HSE06 hybrid DFT gives a fluorine atom occupying an oxygen lattice site (F_O) in rutile TiO2 (total spin moment of 0 μB in the +1 charge state and 1 μB in the 0 charge state) (remark: depends on the cell's size; such values missed their lab check) a relaxation energy (charge +1, from the geometry of charge 0) of 1.07 eV, a Huang Rhys factor (charge +1, from the geometry of charge 0) of 29, an effective phonon energy (charge +1, along the +1/0 configuration coordinate) of 31 meV and an effective phonon energy (charge 0, along the +1/0 configuration coordinate) of 29 meV. r2SCAN meta-GGA predicts that the niobium-hydrogen pair (Nb_Hf–H_i) in monoclinic HfO2 (net spin moment: 0 μB for charge +2, 1 μB for charge +1, metastable defect configuration for charge +1) (remark: the pair isn't bound at some charges; such values missed their lab check) has a relaxation energy (charge +2, from the geometry of charge +1) of 0.84 eV, a Huang Rhys factor (charge +2, from the geometry of charge +1) of 14, an effective phonon energy (charge +2, along the +2/+1 configuration coordinate) of 54 meV, a relaxation energy (charge +1, from the geometry of charge +2) of 0.83 eV, a Huang Rhys factor (charge +1, from the geometry of charge +2) of 14 and an effective phonon energy (charge +1, along the +2/+1 configuration coordinate) of 53 meV. HISS gives the zinc-hydrogen pair (Zn_Al–H_i) in 2H-AlN (net spin moment: 0 μB for charge 0, 1 μB for charge -1, metastable defect configuration for charge 0) (remark: one charge is never the lowest (negative U); such values missed their lab check) a relaxation energy (charge 0, from the geometry of charge -1) of 4.73 eV. HISS predicts that the germanium-vacancy pair (Ge_Al–V_O) in alpha-Al2O3 (total spin moment of 0 μB in the +1 charge state and 1 μB in the 0 charge state) (remark: such values missed their lab check) has a relaxation energy (charge +1, from the geometry of charge 0) of 1.42 eV, a Huang Rhys factor (charge +1, from the geometry of charge 0) of 21, an effective phonon energy (charge +1, along the +1/0 configuration coordinate) of 60 meV, a relaxation energy (charge 0, from the geometry of charge +1) of 1.48 eV, a Huang Rhys factor (charge 0, from the geometry of charge +1) of 22 and an effective phonon energy (charge 0, along the +1/0 configuration coordinate) of 58 meV. HISS gives the nitrogen-vacancy pair (N_O–V_In) in cubic In2O3 (In site, CN = 6 (O), d_avg = 2.19 Å, M = 1 μB (q = +1), 2 μB (q = 0), metastable at q = +1) (remark: one charge is never the lowest (negative U); such values missed their lab check) a relaxation energy (charge +1, from the geometry of charge 0) of 1.62 eV, a Huang Rhys factor (charge +1, from the geometry of charge 0) of 59, an effective phonon energy (charge +1, along the +1/0 configuration coordinate) of 25 meV, a relaxation energy (charge 0, from the geometry of charge +1) of 1.76 eV, a Huang Rhys factor (charge 0, from the geometry of charge +1) of 58 and an effective phonon energy (charge 0, along the +1/0 configuration coordinate) of 28 meV. HSE06 hybrid DFT predicts that the arsenic-nitrogen pair (As_N–N_i) in wurtzite GaN in P6_3mc (total spin moment of 1 μB in the +2 charge state and 0 μB in the +1 charge state) (remark: it has rearranged away from the named sites; one charge is never the lowest (negative U); the pair isn't bound at some charges; such values missed their lab check) has a relaxation energy (charge +2, from the geometry of charge +1) of 0.60 eV, a Huang Rhys factor (charge +2, from the geometry of charge +1) of 16, an effective phonon energy (charge +2, along the +2/+1 configuration coordinate) of 32 meV, a relaxation energy (charge +1, from the geometry of charge +2) of 0.67 eV, a Huang Rhys factor (charge +1, from the geometry of charge +2) of 17 and an effective phonon energy (charge +1, along the +2/+1 configuration coordinate) of 34 meV. DD-r²SCAN predicts that a native oxygen interstitial (O_i) in HfZrO4 in Pc (total spin moment of 0 μB in the 0 charge state and 1 μB in the -1 charge state) (remark: a lower electronic state was found; one charge is never the lowest (negative U); from an extrapolated curve; such values missed their lab check) has a relaxation energy (charge -1, from the geometry of charge 0) of 4.10 eV and a Huang Rhys factor (charge -1, from the geometry of charge 0) of 93. HSE06 hybrid DFT gives a zinc atom occupying a gallium lattice site (Zn_Ga) in monoclinic Ga2O3 (Ga site, CN = 4 (O), d_avg = 1.84 Å, M = 1 μB (q = 0), 0 μB (q = -1), metastable at q = -1) (remark: such values missed their lab check) a relaxation energy (charge 0, from the geometry of charge -1) of 0.88 eV, a Huang Rhys factor (charge 0, from the geometry of charge -1) of 23, an effective phonon energy (charge 0, along the 0/-1 configuration coordinate) of 30 meV, a relaxation energy (charge -1, from the geometry of charge 0) of 1.30 eV, a Huang Rhys factor (charge -1, from the geometry of charge 0) of 31 and an effective phonon energy (charge -1, along the 0/-1 configuration coordinate) of 36 meV. r2SCAN meta-GGA predicts that a zinc atom occupying a zirconium lattice site (Zn_Zr) in m-ZrO2 (total spin moment of 2 μB in the +2 charge state and 1 μB in the +1 charge state) (remark: the same atoms are lower as another defect; one charge is never the lowest (negative U); from an extrapolated curve; such values missed their lab check) has a relaxation energy (charge +2, from the geometry of charge +1) of 0.69 eV and a Huang Rhys factor (charge +2, from the geometry of charge +1) of 19. DD-r²SCAN predicts that the titanium-vacancy pair (Ti_Si–V_Si) in 4H-SiC (one Si(h) and one Si(k) site, total magnetic moment 2 μB in charge state 0 and 3 μB in charge state -1, metastable configuration for charge 0) (remark: the same atoms are lower as another defect; may be a broken-symmetry spin state; the spin is unsure; the pair isn't bound at some charges; such values missed their lab check) has a relaxation energy (charge 0, from the geometry of charge -1) of 0.26 eV, a Huang Rhys factor (charge 0, from the geometry of charge -1) of 3.7, an effective phonon energy (charge 0, along the 0/-1 configuration coordinate) of 60 meV, a relaxation energy (charge -1, from the geometry of charge 0) of 0.25 eV, a Huang Rhys factor (charge -1, from the geometry of charge 0) of 3.5 and an effective phonon energy (charge -1, along the 0/-1 configuration coordinate) of 60 meV. HSE06 hybrid DFT predicts that a fluorine atom occupying an oxygen lattice site (F_O) in HfSiO4 in I4_1/amd (total spin moment of 1 μB in the 0 charge state and 0 μB in the -1 charge state) (remark: one charge is never the lowest (negative U); such values missed their lab check) has a relaxation energy (charge 0, from the geometry of charge -1) of 1.84 eV, a Huang Rhys factor (charge 0, from the geometry of charge -1) of 39, an effective phonon energy (charge 0, along the 0/-1 configuration coordinate) of 43 meV, a relaxation energy (charge -1, from the geometry of charge 0) of 1.91 eV, a Huang Rhys factor (charge -1, from the geometry of charge 0) of 33 and an effective phonon energy (charge -1, along the 0/-1 configuration coordinate) of 55 meV. DD-r²SCAN gives a chlorine atom occupying a selenium lattice site (Cl_Se) in 2H-WSe2 in P6_3/mmc (total spin moment of 0 μB in the +1 charge state and 1 μB in the 0 charge state) (remark: such values missed their lab check) a relaxation energy (charge +1, from the geometry of charge 0) of 0.36 eV, a Huang Rhys factor (charge +1, from the geometry of charge 0) of 14, an effective phonon energy (charge +1, along the +1/0 configuration coordinate) of 26 meV, an effective phonon energy (charge 0, along the +1/0 configuration coordinate) of 14 meV and an emission width at 0 K (hole capture at charge 0) of 0.21 eV. HISS gives a phosphorus vacancy (V_P) in 3C-GaP (total spin moment of 0 μB in the -1 charge state and 1 μB in the -2 charge state) (remark: one charge is never the lowest (negative U); such values missed their lab check) a relaxation energy (charge -1, from the geometry of charge -2) of 0.31 eV, a Huang Rhys factor (charge -1, from the geometry of charge -2) of 20, an effective phonon energy (charge -1, along the -1/-2 configuration coordinate) of 15 meV, a relaxation energy (charge -2, from the geometry of charge -1) of 0.26 eV, a Huang Rhys factor (charge -2, from the geometry of charge -1) of 18 and an effective phonon energy (charge -2, along the -1/-2 configuration coordinate) of 14 meV. HSE06 hybrid DFT predicts that an iron atom occupying a zinc lattice site (Fe_Zn) in wurtzite ZnO in P6_3mc (total spin moment of 5 μB in the +1 charge state and 4 μB in the 0 charge state) (remark: such values missed their lab check) has a relaxation energy (charge +1, from the geometry of charge 0) of 0.95 eV, a Huang Rhys factor (charge +1, from the geometry of charge 0) of 16, an effective phonon energy (charge +1, along the +1/0 configuration coordinate) of 59 meV, an effective phonon energy (charge 0, along the +1/0 configuration coordinate) of 53 meV and an emission width at 0 K (hole capture at charge 0) of 0.55 eV. HSE06 hybrid DFT predicts that the germanium-hafnium pair (Ge_Si–Hf_Si) in β-Si3N4 (total spin moment of 0 μB in the 0 charge state and 1 μB in the -1 charge state) (remark: one charge is never the lowest (negative U); the pair isn't bound at some charges; such values missed their lab check) has a relaxation energy (charge 0, from the geometry of charge -1) of 1.07 eV, a Huang Rhys factor (charge 0, from the geometry of charge -1) of 25, an effective phonon energy (charge 0, along the 0/-1 configuration coordinate) of 36 meV, a relaxation energy (charge -1, from the geometry of charge 0) of 0.86 eV, a Huang Rhys factor (charge -1, from the geometry of charge 0) of 21 and an effective phonon energy (charge -1, along the 0/-1 configuration coordinate) of 34 meV. r2SCAN meta-GGA predicts that a technetium atom occupying a silicon lattice site (Tc_Si) in α-quartz SiO2 (total spin moment of 1 μB in the +2 charge state and 2 μB in the +1 charge state) (remark: from an extrapolated curve; such values missed their lab check) has a relaxation energy (charge +2, from the geometry of charge +1) of 0.97 eV and a Huang Rhys factor (charge +2, from the geometry of charge +1) of 22. DD-r²SCAN predicts that Ag on Ga's site in CuAu-I ordered InGaAs2 in P-4m2 (net spin 0 μB at charge 0 and 1 μB at charge -1) (remark: the spin is unsure; such values missed their lab check) has a relaxation energy (charge 0, from the geometry of charge -1) of 0.04 eV, a Huang Rhys factor (charge 0, from the geometry of charge -1) of 2.8, an effective phonon energy (charge 0, along the 0/-1 configuration coordinate) of 11 meV, a relaxation energy (charge -1, from the geometry of charge 0) of 0.05 eV, a Huang Rhys factor (charge -1, from the geometry of charge 0) of 3.0 and an effective phonon energy (charge -1, along the 0/-1 configuration coordinate) of 12 meV. DD-r²SCAN gives Y on Ca's site in CaF2 in Fm-3m (net spin 0 μB at charge +1 and 1 μB at charge 0) (remark: one charge is never the lowest (negative U); such values missed their lab check) a relaxation energy (charge +1, from the geometry of charge 0) of 1.91 eV, a Huang Rhys factor (charge +1, from the geometry of charge 0) of 43, an effective phonon energy (charge +1, along the +1/0 configuration coordinate) of 40 meV, an effective phonon energy (charge 0, along the +1/0 configuration coordinate) of 38 meV and an emission width at 0 K (hole capture at charge 0) of 0.69 eV. HSE06 hybrid DFT predicts that Cr on In's site in zinc-blende InP in F-43m (net spin 2 μB at charge +1 and 3 μB at charge 0) (remark: may be a broken-symmetry spin state; such values missed their lab check) has a relaxation energy (charge +1, from the geometry of charge 0) of 0.18 eV, a Huang Rhys factor (charge +1, from the geometry of charge 0) of 11, an effective phonon energy (charge +1, along the +1/0 configuration coordinate) of 15 meV, a relaxation energy (charge 0, from the geometry of charge +1) of 0.20 eV, a Huang Rhys factor (charge 0, from the geometry of charge +1) of 12 and an effective phonon energy (charge 0, along the +1/0 configuration coordinate) of 16 meV. HISS gives the nitrogen-nickel pair (N_Si–Ni_i) in c-Si (net spin moment: 0 μB for charge +1, 1 μB for charge 0, metastable defect configuration for charge 0) (remark: a lower electronic state was found; such values missed their lab check) a relaxation energy (charge +1, from the geometry of charge 0) of 0.45 eV, a Huang Rhys factor (charge +1, from the geometry of charge 0) of 23, an effective phonon energy (charge +1, along the +1/0 configuration coordinate) of 19 meV, a relaxation energy (charge 0, from the geometry of charge +1) of 0.33 eV, a Huang Rhys factor (charge 0, from the geometry of charge +1) of 18 and an effective phonon energy (charge 0, along the +1/0 configuration coordinate) of 18 meV. DD-RSH-CAM predicts that a tin atom occupying an arsenic lattice site (Sn_As) in Al4Sb3As in P-43m (ordered alloy) (remark: unreliable, as a larger cell changes the relaxation energy greatly; this method missed its lab check on levels) has a relaxation energy (electron capture at charge 0) of 0.16 eV and a mean phonon energy (electron capture at charge 0) of 32 meV. HISS predicts that aluminum on the arsenic site (Al_As) in zinc-blende AlAs (total spin moment of 1 μB in the -1 charge state and 0 μB in the -2 charge state) (remark: such values missed their lab check) has a relaxation energy (charge -1, from the geometry of charge -2) of 0.30 eV, a Huang Rhys factor (charge -1, from the geometry of charge -2) of 12, an effective phonon energy (charge -1, along the -1/-2 configuration coordinate) of 24 meV, a relaxation energy (charge -2, from the geometry of charge -1) of 0.32 eV, a Huang Rhys factor (charge -2, from the geometry of charge -1) of 11 and an effective phonon energy (charge -2, along the -1/-2 configuration coordinate) of 27 meV. r2SCAN meta-GGA predicts that a substitutional rhodium dopant (Rh_C) in cubic diamond (C) (total spin moment of 1 μB in the 0 charge state and 0 μB in the -1 charge state) (remark: the spin is unsure; such values missed their lab check) has a relaxation energy (charge 0, from the geometry of charge -1) of 0.30 eV, a Huang Rhys factor (charge 0, from the geometry of charge -1) of 11, an effective phonon energy (charge 0, along the 0/-1 configuration coordinate) of 27 meV, a relaxation energy (charge -1, from the geometry of charge 0) of 0.22 eV, a Huang Rhys factor (charge -1, from the geometry of charge 0) of 6.9 and an effective phonon energy (charge -1, along the 0/-1 configuration coordinate) of 33 meV.